crystal  symmetry  functional  density [g/cm^3]  ΔE vs. competing phases [meV per atom]  E_coh [eV atom⁻¹]
AgCr2Li3O8  C2/m  r²SCAN  3.70  27  4.54